Computed values

crystal; symmetry; functional; result
KAgCO3; Pcca; DFT-r2SCAN; "O 2p PDOS per atom integrated over occupied states 4.8; O 2p-band center vs. VBM (occupied states) -3.76 eV"
CuW2Cl10; P-1, #2; r²SCAN+U+rVV10; "Cu 3d PDOS per atom integrated over occupied states 9.4; Cu 3d-band center vs. VBM (occupied states) -2.71 eV; W 5d PDOS per atom integrated over occupied states 4.2; Cl 3p PDOS per atom integrated over occupied states 5.4; Cl 3p-band center vs. VBM (occupied states) -3.32 eV"
VRu4Ga3; I4/mmm, #139; DFT-r2SCAN; "Ga 4p PDOS per atom integrated over occupied states 2.1; mean energy of the filled gallium 4p states measured from the Fermi level -3.85 eV"
RbPa(BO3)2; C2/c, #15; DFT-r2SCAN; "Rb 4p PDOS per atom integrated over occupied states 6.0; Rb 4p-band center vs. VBM (occupied states) -8.46 eV; Pa 6d PDOS per atom integrated over occupied states 1.6; Pa 6d-band center vs. VBM (occupied states) -3.45 eV; Pa 5f PDOS per atom integrated over occupied states 1.4; Pa 5f-band center vs. VBM (occupied states) -1.92 eV"
Sc5Ga2Bi; I4/mcm, #140; DFT-r2SCAN; "Bi 6s PDOS per atom integrated over occupied states 1.6; mean energy of the filled bismuth 6s states measured from the Fermi level -11.72 eV; Bi 6p PDOS per atom integrated over occupied states 4.0; mean energy of the filled bismuth 6p states measured from the Fermi level -3.34 eV"
CaAs4; P41212; r²SCAN+rVV10; "As 4s PDOS per atom integrated over occupied states 1.7; As 4s-band center vs. VBM (occupied states) -10.25 eV; As 4p PDOS per atom integrated over occupied states 3.6; As 4p-band center vs. VBM (occupied states) -2.43 eV"
Ag2ZnSiS4; Pmn21, #31; DFT-r2SCAN; "Ag 4d PDOS per atom integrated over occupied states 9.8; Ag 4d-band center vs. VBM (occupied states) -3.12 eV; Zn 3d PDOS per atom integrated over occupied states 10; Zn 3d-band center vs. VBM (occupied states) -6.87 eV; Si 3p PDOS per atom integrated over occupied states 2.2; S 3p PDOS per atom integrated over occupied states 4.9"
Hf5Ga3S; P63/mcm, #193; DFT-r2SCAN; "Hf 5d PDOS per atom integrated over occupied states 3.0; mean energy of the filled hafnium 5d states measured from the Fermi level -2.32 eV; Ga 4s PDOS per atom integrated over occupied states 1.1; mean energy of the filled gallium 4s states measured from the Fermi level -6.72 eV; Ga 4p PDOS per atom integrated over occupied states 2.5; mean energy of the filled gallium 4p states measured from the Fermi level -2.34 eV"
Ni2CuGa; Fm-3m, #225; DFT-r2SCAN; "Ga 4p PDOS per atom integrated over occupied states 2.7; mean energy of the filled gallium 4p states measured from the Fermi level -4.21 eV"
Ba3Zn8; Immm, #71; DFT-r2SCAN; "Ba 5p PDOS per atom integrated over occupied states 6.0; mean energy of the filled barium 5p states measured from the Fermi level -13.83 eV; Zn 3d PDOS per atom integrated over occupied states 10; mean energy of the filled zinc 3d states measured from the Fermi level -7.37 eV"
Ag2BiSbSe4; Imma, #74; DFT-r2SCAN; "Ag 4d PDOS per atom integrated over occupied states 9.9; Ag 4d-band center vs. VBM (occupied states) -3.85 eV; Bi 6s PDOS per atom integrated over occupied states 2.0; Bi 6s-band center vs. VBM (occupied states) -10.87 eV; Bi 6p PDOS per atom integrated over occupied states 2.3; Sb 5s PDOS per atom integrated over occupied states 2.0"
NaSm3GeS7; P63, #173; DFT-r2SCAN; "Sm 5d PDOS per atom integrated over occupied states 1.8; Ge 4s PDOS per atom integrated over occupied states 1.2; Ge 4s-band center vs. VBM (occupied states) -9.92 eV; Ge 4p PDOS per atom integrated over occupied states 2.1; S 3p PDOS per atom integrated over occupied states 4.7; S 3p-band center vs. VBM (occupied states) -1.99 eV"